DFT results

Ca3Mg7In4 (P-1, no. 2), neutral H_i, 28-atom simulation cell, with respect to the elemental phases by SevenNet-l3i5 (machine-learned potential) → E_f 0.08 eV
CuAsO4 (I-4, no. 82), neutral Cu_As, 24-atom simulation cell, with respect to the elemental phases by PBEsol → E_f 5.64 eV
ordered Sn0.4375Ge0.125Si0.4375 (P2, no. 3), neutral V_Sn (site 1 of 5), 32-atom simulation cell, with respect to the elemental phases by HSE06 (remark: doubtful: it includes the strain energy of another functional's geometry) → E_f 2.35 eV
ordered Cd0.5Zn0.5S (P-4m2, no. 115), neutral V_Cd, 32-atom simulation cell, with respect to the elemental phases by r²SCAN+D4 → E_f 4.34 eV
TiMo7 (R-3m, no. 166), neutral V_Mo (site 3 of 3), Ti-rich limit, 32-atom supercell by r2SCAN (remark: doubtful) → E_f 3.90 eV
D019 titanium trialuminide, neutral V_Ti, Al-rich limit, 48-atom supercell by PBEsol → E_f -0.14 eV
K2HfTaO6 (Fm-3m, no. 225), neutral V_K, 40-atom simulation cell, with respect to the elemental phases by OFR2 (remark: doubtful: it includes the strain energy of another functional's geometry) → E_f 4.84 eV
Ca3Al3Si2TaO14 (P321), neutral O vacancy (next to 1 Al and 1 Si), 46-atom cell, from the pure elements by HSE06 (remark: doubtful: it includes the strain energy of another functional's geometry) → E_f 5.99 eV